Computed values

| crystal | space group | system | theory | calculated DD-RSH-CAM band gap [eV] |
|---|---|---|---|---|
| Zn2Ta2O7 | C2/m | atoms: as cut | DD-RSH-CAM | 6.81 |
| Mg2ZnO3 | P-3m1 | - | DD-RSH-CAM | 6.78 |